Simulation summary

r2SCAN run on LiBa3Ru2O9 (Cmcm) finished: calculated band gap = 0.17 eV
Ziman's formula (on r2SCAN's electron-phonon coupling, with PBEsol's spin-orbit correction) run on BiHf4S3 (P-6m2), spin-orbit: if heavy finished: d ln ρe-ph/dT at T = 300 K (r2SCAN, SOC-corrected where applicable) = 0.349 % per K